First-principles data

## V2InC [P6_3/mmc, hexagonal]
r2SCAN results
B_0: 166 GPa

## Ti2AsTe2 [R-3m, rhombohedral]
r2SCAN+rVV10 results
B_0: 44 GPa

## Y5CuTe4 [I4/m, tetragonal]
r2SCAN+rVV10 results
B_0: 62 GPa

## Rh4Pd2In2C [P4/mmm, tetragonal]
r2SCAN results
B_0: 194 GPa

## ScZrN2 [P4/mmm]
r2SCAN results
B_0: 242 GPa

## Ho3CrC3 [Cmcm, orthorhombic]
r2SCAN results
B_0: 129 GPa

## MoAl5 [R-3c]
r2SCAN results
B_0: 132 GPa

## RbBaMn4As4 [P4/mmm, tetragonal]
r2SCAN results
B_0: 35 GPa

## Fe2Si [P-3m1, trigonal]
r2SCAN+rVV10 results
B_0: 248 GPa

## MgTi2O4 [Cmcm, orthorhombic]
r2SCAN+rVV10 results
B_0: 212 GPa

## Ti2O(PO4)2 [C2/m, monoclinic]
r2SCAN results
B_0: 90 GPa

## Ca3InO [Pm-3m, cubic]
r2SCAN results
B_0: 54 GPa

## LiMnTiO4 [P4322]
r2SCAN results
B_0: 124 GPa

## YBiTe [P4/nmm]
r2SCAN+rVV10 results
B_0: 63 GPa

## RbSmS2 [R-3m]
r2SCAN+rVV10 results
B_0: 47 GPa

## WRu2 [Cmcm, orthorhombic]
r2SCAN+rVV10 results
B_0: 336 GPa